crystal; symmetry; case; method; remark; d_Co–N (4 nearest N) [angstrom]
BN; F-43m; Co on B's site, neutral, 2 unpaired electrons; DFT-HSE06; rough, as its electronic state depends on the k-points; 1.77